DFT results

## AlHfPt$_2$ (space group No. 194)
PBEsol with the coupling to phonons results
Sommerfeld constant γ: 6.95 mJ/(mol K²)

## MoTaSc$_2$C$_4$ (space group No. 194)
PBEsol with the coupling to phonons results
Sommerfeld constant γ: 13.54 mJ/(mol K²)

## NbBS (space group No. 164)
PBEsol with the coupling to phonons results
Sommerfeld constant γ: 2.55 mJ/(mol K²)

## Ti$_2$H$_5$ (space group No. 166)
PBEsol with the coupling to phonons results
Sommerfeld constant γ: 8.66 mJ/(mol K²)

## IrLaP (space group No. 109)
PBEsol with the coupling to phonons results
Sommerfeld constant γ: 7.23 mJ/(mol K²)

## Ti$_6$CO$_2$ (space group No. 162)
PBEsol with the coupling to phonons results
Sommerfeld constant γ: 34.60 mJ/(mol K²)

## CdBa$_2$ (space group No. 139)
PBEsol with the coupling to phonons results
Sommerfeld constant γ: 12.04 mJ/(mol K²)

## PdAu2 (space group Immm)
PBEsol with the coupling to phonons results
Sommerfeld constant γ: 2.47 mJ/(mol K²)

## La$_2$SI (space group No. 166)
PBEsol with the coupling to phonons results
Sommerfeld constant γ: 11.67 mJ/(mol K²)

## Ra2Pd2Ag (space group Immm)
PBEsol with the coupling to phonons results
Sommerfeld constant γ: 6.58 mJ/(mol K²)

## LaY (space group R-3m)
PBEsol with the coupling to phonons results
Sommerfeld constant γ: 13.79 mJ/(mol K²)

## Al$_5$Ba (space group No. 191)
PBEsol with the coupling to phonons results
Sommerfeld constant γ: 8.28 mJ/(mol K²)

## Cu$_4$ZrYSi$_4$ (space group No. 123)
PBEsol with the coupling to phonons results
Sommerfeld constant γ: 6.45 mJ/(mol K²)

## LaGeSi (space group I41md)
PBEsol with the coupling to phonons results
Sommerfeld constant γ: 6.42 mJ/(mol K²)

## TaHfSe (space group No. 129)
PBEsol with the coupling to phonons results
Sommerfeld constant γ: 6.38 mJ/(mol K²)

## AuNa (space group No. 166)
PBEsol with the coupling to phonons results
Sommerfeld constant γ: 1.69 mJ/(mol K²)